First-principles data

Crystal  Space group  System  Theory  Remark  Result
Mg2La2Sb2N  I4/mmm  -  r²SCAN  -  near-Fermi-level density of states (DOS, window half-width ≈ 0.2 eV) 0.331 states/eV per atom
ScPd5Zn4(101)  P4/mmm  9.3 Å film  r²SCAN  doubtful  near-Fermi-level density of states (DOS, window half-width ≈ 0.2 eV) 0.346 states/eV per atom
Nb2W2Mo  Fmm2  -  HSE06  -  near-Fermi-level density of states (DOS, window half-width ≈ 0.2 eV) 0.468 states/eV per atom
Ta5Pd  P4/mmm  (110) surface, 9.3 Å film  LDA  -  near-Fermi-level density of states (DOS, window half-width ≈ 0.2 eV) 1.055 states/eV per atom
TiPdAl  P63/mmc  -  r2SCAN+SOC  -  near-Fermi-level density of states (DOS, window half-width ≈ 0.2 eV) 0.704 states/eV per atom
TiTa2Nb6(001)  C2/m  20.1 Å film  r²SCAN  -  near-Fermi-level density of states (DOS, window half-width ≈ 0.2 eV) 1.363 states/eV per atom
CoPtNi2(110)  P4mm  3.7 Å film  HSE06  -  near-Fermi-level density of states (DOS, window half-width ≈ 0.2 eV) 0.253 states/eV per atom; degree of spin polarisation around EF -14.17 %; largest local magnetic moment (spin contribution) 2.337 μB
Hf2Co3Ge(10-10)  P63/mmc  8.6 Å film  HSE06  -  near-Fermi-level density of states (DOS, window half-width ≈ 0.2 eV) 0.581 states/eV per atom
ZrNi2Al5(100)  I4/mmm  10.0 Å film  PBEsol  -  near-Fermi-level density of states (DOS, window half-width ≈ 0.2 eV) 0.446 states/eV per atom
Mg4Pt2PdAg(11-20)  R-3m  11.2 Å film  vdW-DF2  -  near-Fermi-level density of states (DOS, window half-width ≈ 0.2 eV) 0.361 states/eV per atom
BaPt4Si4  I4/m  (100) surface, 8.4 Å film  r²SCAN  -  near-Fermi-level density of states (DOS, window half-width ≈ 0.2 eV) 0.319 states/eV per atom
Ca2LaCu(110)  P4mm  10.2 Å film  HSE06  -  near-Fermi-level density of states (DOS, window half-width ≈ 0.2 eV) 0.850 states/eV per atom